First-principles data

r²SCAN predicts that trigonal Mn2Fe7Si3 (space group No. 156) has a shear modulus μ of 79 GPa and a Young's modulus of elasticity of 204 GPa.
r²SCAN predicts that Mg2TiO4 (space group P4122) has a position of the hole polaron level relative to the valence band edge of 2.24 eV and an EST(h⁺) of 0.76 eV.
r²SCAN predicts that hexagonal Zr36BeAl17C18 (space group No. 187) has an E_f of -0.7 eV/atom.
r²SCAN predicts that the (001) surface of tetragonal Cs4BaCaH8 (space group No. 129) has a surface energy per unit area of 0.1 J m⁻².
r2SCAN, against HSE06's band edges predicts that a N-for-O substitution in delafossite LaCuO2 (space group No. 166) has a donor energy level below the bottom of the conduction band of 2.93 eV, a depth ΔE of the deepest defect level from the closer of Ec and Ev of 1.72 eV, an acceptor charge transition level referenced to the VBM of 1.72 eV, a classical capture barrier height in the configuration coordinate diagram of 1.05 eV and an acceptor-related emission peak energy of 1.56 eV.
r2SCAN+rVV10 gives rhombohedral CuTaW3Mo3S14 (space group No. 146) an average volume per atom of 18 Å^3/atom.
r2SCAN+rVV10 gives monoclinic Sn3O4F4 (space group No. 14) an E_f of -2.3 eV/atom.
r²SCAN predicts that the (100) surface of orthorhombic TaNbN2 (space group No. 25) has a vacuum work function of 4.7 eV.
r²SCAN predicts that the (10-11) surface of hexagonal Sc2GeN (space group No. 194) has a surface energy per unit area of 1.5 J m⁻².
the study of adsorption in HSE06 (starting from r2SCAN's structures) predicts that the (100) surface of orthorhombic InAlN2 (space group No. 33) (slab: large) has an adsorption energy E_ads of H at the HSE06 level of -1.43 eV.
HSE06 predicts that monoclinic Ca2PbY2O4(BO3)2 (space group No. 14) has a theoretical min. direct gap of 3.83 eV.
r2SCAN+U predicts that Mg8ZnMo15O32 (space group Cm) has a shear modulus μ of 45 GPa and a Young's modulus of elasticity of 124 GPa.